Calculated properties

Within anisotropic Eliashberg theory in r2SCAN, YZrNi2P2 (space group P63/mmc) is found to have an anisotropic Migdal–Eliashberg critical temperature T_c (r²SCAN, SOC-corrected where applicable) of 0.0 K. NbV2C2 (space group R-3m) was studied in anisotropic Eliashberg theory in r2SCAN, where its anisotropic Migdal–Eliashberg critical temperature T_c (r²SCAN, SOC-corrected where applicable) equals 0.7 K. Within anisotropic Eliashberg theory in r2SCAN, Y2MgCu2 (space group P4/mbm) is found to have an anisotropic Migdal–Eliashberg critical temperature T_c (r²SCAN, SOC-corrected where applicable) of 3.3 K. NaCl-type yttrium monoselenide was studied in anisotropic Eliashberg theory in r2SCAN, where its anisotropic Migdal–Eliashberg critical temperature T_c (r²SCAN, SOC-corrected where applicable) equals 6.8 K. Nb4C3 (space group C2/m) (spin-orbit: if heavy) was studied in anisotropic Eliashberg theory in r2SCAN, where its anisotropic Migdal–Eliashberg critical temperature T_c (r²SCAN, SOC-corrected where applicable) equals 1.4 K. TiZnGa2 (space group P4/mmm) was studied in anisotropic Eliashberg theory in r2SCAN, where its anisotropic Migdal–Eliashberg critical temperature T_c (r²SCAN, SOC-corrected where applicable) equals 0.0 K. Ca2LaRh (space group Cmcm) was studied in anisotropic Eliashberg theory in r2SCAN, where its anisotropic Migdal–Eliashberg critical temperature T_c (r²SCAN, SOC-corrected where applicable) equals 0.0 K. Within anisotropic Eliashberg theory in r2SCAN, V2Al3 (space group P4/m) (spin-orbit: if heavy) is found to have an anisotropic Migdal–Eliashberg critical temperature T_c (r²SCAN, SOC-corrected where applicable) of 1.1 K. ScAl2Ge (space group I4/mmm) was studied in anisotropic Eliashberg theory in r2SCAN, where its anisotropic Migdal–Eliashberg critical temperature T_c (r²SCAN, SOC-corrected where applicable) equals 0.0 K. Within anisotropic Eliashberg theory in r2SCAN, ErCu2In (space group Fm-3m) is found to have an anisotropic Migdal–Eliashberg critical temperature T_c (r²SCAN, SOC-corrected where applicable) of 0.0 K. Mg2ZrIn3 (space group Cmmm) was studied in anisotropic Eliashberg theory in r2SCAN, where its anisotropic Migdal–Eliashberg critical temperature T_c (r²SCAN, SOC-corrected where applicable) equals 0.0 K. Within anisotropic Eliashberg theory in r2SCAN, Sr2CuSi3 (space group Fmmm) is found to have an anisotropic Migdal–Eliashberg critical temperature T_c (r²SCAN, SOC-corrected where applicable) of 0.0 K. Within anisotropic Eliashberg theory in r2SCAN, Sc2MgGa2 (space group P4/mbm) is found to have an anisotropic Migdal–Eliashberg critical temperature T_c (r²SCAN, SOC-corrected where applicable) of 0.5 K. Within anisotropic Eliashberg theory in r2SCAN, MgTiNi (space group P4/nmm) is found to have an anisotropic Migdal–Eliashberg critical temperature T_c (r²SCAN, SOC-corrected where applicable) of 2.4 K. ZnAl (space group R-3m) was studied in anisotropic Eliashberg theory in r2SCAN, where its anisotropic Migdal–Eliashberg critical temperature T_c (r²SCAN, SOC-corrected where applicable) equals 0.5 K. ZrPd2Cu (space group Pmmn) (spin-orbit: if heavy) was studied in anisotropic Eliashberg theory in r2SCAN, where its anisotropic Migdal–Eliashberg critical temperature T_c (r²SCAN, SOC-corrected where applicable) equals 0.0 K. Within anisotropic Eliashberg theory in r2SCAN, YZnAlGe2 (space group P3m1) is found to have an anisotropic Migdal–Eliashberg critical temperature T_c (r²SCAN, SOC-corrected where applicable) of 0.0 K. Cs3Ag7 (space group Cmmm) was studied in anisotropic Eliashberg theory in r2SCAN, where its anisotropic Migdal–Eliashberg critical temperature T_c (r²SCAN, SOC-corrected where applicable) equals 0.0 K. CaYCu3 (space group Cmcm) was studied in anisotropic Eliashberg theory in r2SCAN, where its anisotropic Migdal–Eliashberg critical temperature T_c (r²SCAN, SOC-corrected where applicable) equals 1.1 K. Ti4BN3 (space group Cmcm) (spin-orbit: if heavy) was studied in anisotropic Eliashberg theory in r2SCAN, where its anisotropic Migdal–Eliashberg critical temperature T_c (r²SCAN, SOC-corrected where applicable) equals 9.3 K. Within anisotropic Eliashberg theory in r2SCAN, EuGe2-type calcium disilicide (space group P-3m1) is found to have an anisotropic Migdal–Eliashberg critical temperature T_c (r²SCAN, SOC-corrected where applicable) of 0.0 K. Within anisotropic Eliashberg theory in r2SCAN, SmPd2Al3 (space group P6/mmm) is found to have an anisotropic Migdal–Eliashberg critical temperature T_c (r²SCAN, SOC-corrected where applicable) of 0.7 K. YNi4In6 (space group P-6m2) (spin-orbit: if heavy) was studied in anisotropic Eliashberg theory in r2SCAN, where its anisotropic Migdal–Eliashberg critical temperature T_c (r²SCAN, SOC-corrected where applicable) equals 0.3 K. Mg4In5Ga (space group P-1) was studied in anisotropic Eliashberg theory in r2SCAN, where its anisotropic Migdal–Eliashberg critical temperature T_c (r²SCAN, SOC-corrected where applicable) equals 1.7 K. Zr2O (space group P-3m1) was studied in anisotropic Eliashberg theory in r2SCAN, where its anisotropic Migdal–Eliashberg critical temperature T_c (r²SCAN, SOC-corrected where applicable) equals 0.2 K. Y2Zr2N3 (space group C2/m) was studied in anisotropic Eliashberg theory in r2SCAN, where its anisotropic Migdal–Eliashberg critical temperature T_c (r²SCAN, SOC-corrected where applicable) equals 1.4 K. ScZr2N3 (space group Immm) (spin-orbit: if heavy) was studied in anisotropic Eliashberg theory in r2SCAN, where its anisotropic Migdal–Eliashberg critical temperature T_c (r²SCAN, SOC-corrected where applicable) equals 3.9 K. Within anisotropic Eliashberg theory in r2SCAN, LiTi2S4 (space group C2/m) is found to have an anisotropic Migdal–Eliashberg critical temperature T_c (r²SCAN, SOC-corrected where applicable) of 0.6 K. h-ScRuSi was studied in anisotropic Eliashberg theory in r2SCAN, where its anisotropic Migdal–Eliashberg critical temperature T_c (r²SCAN, SOC-corrected where applicable) equals 0.1 K. Cu7Ag (space group Fm-3m) was studied in anisotropic Eliashberg theory in r2SCAN, where its anisotropic Migdal–Eliashberg critical temperature T_c (r²SCAN, SOC-corrected where applicable) equals 0.0 K. divanadium carbide (space group P-3m1) was studied in anisotropic Eliashberg theory in r2SCAN, where its anisotropic Migdal–Eliashberg critical temperature T_c (r²SCAN, SOC-corrected where applicable) equals 0.0 K. LiRu2Si (space group Fm-3m) was studied in anisotropic Eliashberg theory in r2SCAN, where its anisotropic Migdal–Eliashberg critical temperature T_c (r²SCAN, SOC-corrected where applicable) equals 6.4 K.